First-principles data

When self-diffusion in pure bulk molybdenum is calculated with GGA-PBEsol (remark: the same calculation in r2SCAN missed its lab check), the Qd, including any defect formation is 4.22 eV.
We ran GGA-PBEsol on Ta diffusion along the Σ5 (310)[001] symmetric tilt grain boundary in fcc Cu (remark: the same calculation in r2SCAN missed its lab check) and found that its diffusion activation energy along [001], including any defect formation is 1.84 eV, its diffusion activation energy along [1-30], including any defect formation is 2.18 eV, its minimum activation energy over directions, referenced to bulk diffusion is -0.13 eV and its segregation-corrected activation energy difference, Qgb + E_seg − Q_bulk (easiest direction) is -1.23 eV.
When C diffusion along the Σ5 (310)[001] symmetric tilt grain boundary in fcc Rh is calculated with r²SCAN (remark: this method missed its lab check), the diffusion activation energy along [001], including any defect formation is 0.76 eV, the diffusion activation energy along [1-30], including any defect formation is 0.94 eV, the minimum activation energy over directions, referenced to bulk diffusion is -0.86 eV and the segregation-corrected activation energy difference, Qgb + E_seg − Q_bulk (easiest direction) is -1.72 eV.
We ran GGA-PBEsol on Al self-diffusion along the Σ11 (113)[1-10] symmetric tilt grain boundary in fcc Al (remark: the same calculation in r2SCAN missed its lab check) and found that its diffusion activation energy along [1-10], including any defect formation is 0.88 eV and its diffusion activation energy along [33-2], including any defect formation is 1.25 eV.